First-principles data

amorphous 28.9Al$_{2}$O$_{3}$–42.3SiO$_{2}$–12B$_{2}$O$_{3}$–16.9SrO (mol%)
functional: DFT (r2SCAN)
remark: a learned potential made the glass
static relative permittivity: 6.53

amorphous 44.2In$_{2}$O$_{3}$–45ZnO–10.9Al$_{2}$O$_{3}$ (mol%)
functional: r2SCAN with HSE06's shift
remark: a learned potential made the glass
refractive index (633 nm): 2.057

amorphous Hf92Mg8 oxide
functional: r2SCAN with HSE06's shift
remark: a learned potential made the glass
calculated E$_{g}$ (Tauc): 5.56 eV
refractive index (633 nm): 2.066

amorphous Hf86Ti14 oxide
functional: r2SCAN with HSE06's shift
remark: a learned potential made the glass
calculated E$_{g}$ (Tauc): 4.24 eV
refractive index (633 nm): 2.151

amorphous 32.3Al$_{2}$O$_{3}$–46.2SiO$_{2}$–21.5B$_{2}$O$_{3}$ (mol%)
functional: DFT (r2SCAN)
remark: a learned potential made the glass
static relative permittivity: 5.61

amorphous Fe$_{72}$B$_{16}$Hf$_{12}$
functional: DFT (r2SCAN)
remark: a learned potential made the glass
volumetric mass density: 8.834 g/cm3
mean coordination number (MCN): 12.1
mean bond length: 2.558 Å
energy of formation: -0.00564 eV atom⁻¹

amorphous 37Al$_{2}$O$_{3}$–31.5MgO–31.5SiO$_{2}$ (mol%)
functional: DFT (r2SCAN)
remark: a learned potential made the glass
static relative permittivity: 7.54

amorphous 81ZnO–19Ga$_{2}$O$_{3}$ (mol%)
functional: r2SCAN+rVV10
remark: a learned potential made the glass
volumetric mass density: 5.381 g/cm3
E-modulus: 93.0 GPa
average number of nearest neighbors per cation: 4.21
mean bond length: 1.945 Å
energy of formation: -1.71 eV atom⁻¹

amorphous Ga$_{28}$Ge$_{22}$Se$_{35}$Te$_{15}$
functional: r2SCAN with HSE06's shift
remark: a learned potential made the glass
refractive index (1550 nm): 3.379

amorphous 73ZrO$_{2}$–27TiO$_{2}$ (mol%)
functional: r2SCAN+rVV10
remark: a learned potential made the glass
volumetric mass density: 5.097 g/cm3
E-modulus: 146 GPa
average number of nearest neighbors per cation: 6.33
mean bond length: 2.089 Å
energy of formation: -3.56 eV atom⁻¹

amorphous Ge$_{32}$Sb$_{20}$Te$_{48}$
functional: r2SCAN with HSE06's shift
remark: a learned potential made the glass
refractive index (1550 nm): 5.137

amorphous W$_{57}$P$_{25}$Si$_{18}$
functional: DFT (r2SCAN)
remark: a learned potential made the glass
volumetric mass density: 12.91 g/cm3
mean coordination number (MCN): 10.4
mean bond length: 2.726 Å
energy of formation: 0.0481 eV atom⁻¹

amorphous Ge$_{13}$Sb$_{8}$Se$_{59}$Te$_{20}$
functional: r2SCAN+rVV10
remark: a learned potential made the glass
volumetric mass density: 4.779 g/cm3
E-modulus: 15.8 GPa
mean coordination number (MCN): 2.39
mean bond length: 2.508 Å
energy of formation: -0.0845 eV atom⁻¹

amorphous Ta60Ba20La10Si10 oxide
functional: DFT (r2SCAN)
remark: a learned potential made the glass
static relative permittivity: 17.2

amorphous Si$_{0.54}$Mg$_{0.46}$O$_{0.722}$N$_{0.545}$
functional: r2SCAN+rVV10
remark: a learned potential made the glass
volumetric mass density: 2.848 g/cm3
E-modulus: 131 GPa
average number of nearest neighbors per cation: 4.27
mean bond length: 1.876 Å
energy of formation: -2.15 eV atom⁻¹

amorphous Al$_{0.63}$La$_{0.37}$O$_{0.93}$N$_{0.38}$
functional: r2SCAN+rVV10
remark: a learned potential made the glass
volumetric mass density: 4.623 g/cm3
E-modulus: 112 GPa
average number of nearest neighbors per cation: 5.04
mean bond length: 2.167 Å
energy of formation: -2.81 eV atom⁻¹

amorphous Si$_{27}$Ge$_{22}$Se$_{28}$Te$_{23}$
functional: DFT (r2SCAN)
remark: a learned potential made the glass
static relative permittivity: 12.2

amorphous 69.3SiO$_{2}$–15.7K$_{2}$O–15B$_{2}$O$_{3}$ (mol%)
functional: r2SCAN with HSE06's shift
remark: a learned potential made the glass
calculated E$_{g}$ (Tauc): 6.32 eV
refractive index (633 nm): 1.482

amorphous SiO$_{1.172}$N$_{0.552}$
functional: hybrid DFT (HSE06)
remark: a learned potential made the glass
calculated electronic gap counting tail states: 4.53 eV

amorphous Ge$_{34}$S$_{66}$
functional: r2SCAN with HSE06's shift
remark: a learned potential made the glass
refractive index (1550 nm): 2.140

amorphous 23.3TiO$_{2}$–16.9ZrO$_{2}$–5.8Ta$_{2}$O$_{5}$–54TeO$_{2}$ (mol%)
functional: DFT (r2SCAN)
remark: a learned potential made the glass
static relative permittivity: 21.5

amorphous 37.6Al$_{2}$O$_{3}$–33.3Ta$_{2}$O$_{5}$–29.1HfO$_{2}$ (mol%)
functional: r2SCAN with HSE06's shift
remark: a learned potential made the glass
calculated E$_{g}$ (Tauc): 4.86 eV
refractive index (633 nm): 1.946

amorphous Ge34As23S43
functional: r2SCAN with HSE06's shift
remark: a learned potential made the glass
refractive index (1550 nm): 3.001

amorphous Ge30S36Te34
functional: r2SCAN with HSE06's shift
remark: a learned potential made the glass
refractive index (1550 nm): 3.058